DFT results

At the DFT-r2SCAN level, Co1 Pt2 [Cmcm, no. 63] shows a shortest Co–Pt bond length of 2.64 Å. At the DFT-r2SCAN level, Al5 Cu1 Pd4 [P4/mmm, no. 123] shows a shortest Cu–Al bond length of 2.59 Å and a shortest Pd–Al bond length of 2.61 Å. At the r2SCAN+U level, Cu3 Ni4 O12 Zn1 [Im-3, no. 204] shows a shortest Cu–O bond length of 1.85 Å, a shortest Ni–O bond length of 1.90 Å and a shortest Zn–O bond length of 2.50 Å. At the DFT-r2SCAN level, Al8 Rh4 Ti3 [Fm-3m, no. 225] shows a shortest Rh–Al bond length of 2.48 Å and a shortest Ti–Rh bond length of 2.53 Å. According to r2SCAN+rVV10, C5H6O4Zn [P2/c, no. 13] has a shortest H–C bond length of 1.09 Å, a shortest C–O bond length of 1.26 Å and a shortest Zn–O bond length of 1.95 Å. According to DFT-r2SCAN, Pt1 Rh1 Zr6 [I4/mmm, no. 139] has a shortest Zr–Pt bond length of 2.86 Å, a shortest Zr–Rh bond length of 2.86 Å and a minimum Zr–Zr interatomic distance of 3.12 Å. According to DFT-r2SCAN, Ca1 Cu1 Ge2 Rh1 [I-4m2, no. 119] has a shortest Cu–Ge bond length of 2.44 Å, a shortest Rh–Ge bond length of 2.44 Å and a shortest Ca–Ge bond length of 3.19 Å. At the r2SCAN+rVV10 level, S8 Ti5 [Cm, no. 8] shows a shortest Ti–S bond length of 2.37 Å. At the r2SCAN+rVV10 level, C13H10ClNO3S [P-1, no. 2] shows a shortest H–N bond length of 1.02 Å, a shortest C–H bond length of 1.08 Å, a shortest C–O bond length of 1.21 Å, a minimum C–C interatomic distance of 1.39 Å, a shortest O–S bond length of 1.43 Å and a shortest C–Cl bond length of 1.73 Å. According to DFT-r2SCAN, Ge4 La3 Pt2 [C2/m, no. 12] has a shortest Pt–Ge bond length of 2.48 Å and a shortest La–Ge bond length of 3.14 Å. At the DFT-r2SCAN level, Ba1 Si1 Sn1 Zn2 [I4mm, no. 107] shows a shortest Zn–Si bond length of 2.61 Å, a shortest Sn–Si bond length of 2.69 Å and a shortest Ba–Zn bond length of 3.45 Å. According to r2SCAN+rVV10, Ag1 Cu1 Te3 Ti1 [C2/m, no. 12] has a shortest Cu–Te bond length of 2.58 Å, a shortest Ti–Te bond length of 2.66 Å and a shortest Ag–Te bond length of 2.73 Å.